Calculated properties

| Compound | System | Method | Remark | Desorption energy of the gaseous product [eV] |
|---|---|---|---|---|
| (0001) surface of β-Si3N4 with 6.0 NH2 nm⁻² and 6.0 NH nm⁻² | etch step (*N)2(*NH)Si(NH2) + HF(g) + HF(g) → (*N)(*NH)SiF(NH2) + *NH + HF(g) (HF breaking the Si-N back bond (to *N), with a second HF as the proton's relay), simulation cell with a 1.50 nm² cross-section parallel to the surface | HSE06-D3(BJ)//r2SCAN+rVV10 | not checked against measurements; a better way to the gas may need less | 0.27 |
| α-cristobalite SiO2(101) with 4.9 OCH3 per nm² | etch step (*O)3Si(OCH3) + HF(g) + HF(g) → (*O)2SiF(OCH3) + *OH + HF(g) (HF breaking the Si-O back bond, with a second HF as the proton's relay), 1.63 nm² cell | RPBE//r2SCAN+rVV10 | not checked against measurements; a better way to the gas may need less | 0.16 |